Computed values

When Al₃N₃Nb₄Y₂ [C2/c] is calculated with DFT-r2SCAN, the resistivity times mean free path along worst axis is 32.3 ×10⁻¹⁶ Ω m².